compound & space group & functional & result \\
\hline
La2YPt & Pnma & r²SCAN & nearest-neighbour Y–Pt distance 2.85 Å; nearest-neighbour La–Pt distance 3.00 Å \\
MgCoBO4 & No. 62 & r2SCAN+U & nearest-neighbour B–O distance 1.46 Å; nearest-neighbour Co–O distance 1.88 Å; nearest-neighbour Mg–O distance 2.02 Å \\
Cs4CuP2 & R-3m & r2SCAN+rVV10 & nearest-neighbour Cu–P distance 2.15 Å; nearest-neighbour Cs–P distance 3.54 Å; nearest-neighbour Cs–Cu distance 3.63 Å \\
Y6Sb2TeSe3 & No. 12 & r2SCAN+rVV10 & nearest-neighbour Y–Se distance 2.86 Å; nearest-neighbour Y–Sb distance 3.02 Å; nearest-neighbour Y–Te distance 3.10 Å \\